Computed values

Compound  Symmetry  System  Method  Remark  Rigid ΔW_sep per He atom (doped minus pure crystal) [eV]  Critical stress σc for rigid cleavage, estimated at the r²SCAN peak-stress opening [GPa]  Estimated change in peak cohesive stress (σ_max − σ_max,pure)/σ_max,pure at the r2SCAN peak-traction opening [%]
AlN  P63mc, no. 186  (10-10) cleavage through a layer of interstitial He, wurtzite structure, 1.62 He per nm² or 1 per 4 primitive cells of the plane, neutral cell, cut between atomic planes 1.79 Å apart, with Al and N outermost on both sides  r²SCAN+rVV10 on r²SCAN geometries  not checked against measurements  -0.76  43.9  -3.3